Simulation summary

crystal & symmetry & system & theory & remark & result \\
\hline
clean Al(111) surface & - & adsorbed product of the step Hf(NMe2)4 → Hf(NMe2)3* + NMe2*, coverage 0.91 per nm² & r2SCAN on r2SCAN+rVV10 geometries & the product may have lower forms & surface work function in the presence of the adsorbate 3.10 eV \\
antiparallel bilayer of CdI2-type CaCl2 on InSe in AbbA CbA stacking & - & sites lettered from the bottom, anions in capitals, strained to a common lattice & optB86b-vdW & not checked against measurements; sensitive to the choice of valence shells & E$_{rel}$ (reference stacking: AbbA BaC) 3.77 meV per unit cell; vdW gap d$_{vdW}$ (atomic plane to atomic plane) 3.041 Å \\
β-Si$_3$N$_4$(0001) surface with 6.0 NH$_2$/nm² and 6.0 NH/nm² & - & reaction N-H* + SiMe3(NHSiMe3) → N-SiMe3* + SiMe3(NH2) (first ligand exchange), 1.50 nm² cell & transition-state theory on ωB97M-V//r2SCAN+rVV10 with a CCSD(T) cluster correction & r2SCAN+rVV10 missed its lab check on barriers & lg(k/s⁻¹), adsorbed state → TS, at 100 °C -17.6; lg(k/s⁻¹), adsorbed state → TS, at 200 °C -11.5; lg(k/s⁻¹), adsorbed state → TS, at 300 °C -7.5; lg(k/s⁻¹), adsorbed state → TS, at 400 °C -4.7 \\
alpha-quartz SiO2 & P3221 & vacancy of Si, charge -1, spin 1/2, about C1 symmetry, nucleus: Si with 4 O at 1.61 to 1.64 Å, 3.68 Å from the atom with the most spin & DD-PBE0 on HSE06 geometries & this charge is never the stable one & net spin within the atom's Voronoi cell 0.000 electrons \\
surface decomposition of Ir(CH$_2$CHCHCH$_2$)* to Ir* + CH$_2$CHCHCH$_2$* over Ir(211) & - & - & rev-vdW-DF2 & this method puts whole depositions too far uphill & surface reaction energy ΔE, each adsorbate in its own cell -0.05 eV \\
In3S4 & Fd-3m & r2SCAN structure & LAK + Boltzmann transport with a constant mean free path & not checked against measurements & transverse orbital magnetoresistance Δρ/ρ at Bλ = 100 T nm (averaged over three axes) 0.20 %; transverse orbital magnetoresistance Δρ/ρ at Bλ = 1000 T nm (averaged over three axes) 10 %; longitudinal orbital magnetoresistance Δρ/ρ at Bℓ = 100 T nm, averaged over three axes 0.16 %; longitudinal orbital magnetoresistance Δρ/ρ at Bℓ = 1000 T nm, averaged over three axes 6.8 % \\
Pca2₁ Hf$_{0.5}$Zr$_{0.5}$O$_2$ with 6.25% Y on cation sites, compensated by vacancies on 1.56% of O sites & - & clamped to the polar phase's (001) plane at -3% biaxial strain, in its own lowest orientation, one quasi-random Hf15Zr15Y2O63 cell & r2SCAN+rVV10 & - & ECN(O) 3.4; average bond length l$_{av}$ of O 2.131 Å \\
regular O site near the interface between amorphous InGa$_3$Zn$_2$O$_8$ and amorphous Al$_2$O$_3$ on top of it & - & 4.0 Å into the amorphous InGa3Zn2O8 from interface 1, total charge +1, reaction: O-H → H on another O, sought towards the channel's middle & HSE06 hybrid DFT & one path at one site in one model; the products have a lower arrangement; not checked against measurements & activation energy of the reverse reaction 0.53 eV; reaction energy ΔE$_r$ (E$_{FS}$ − E$_{IS}$) -0.48 eV \\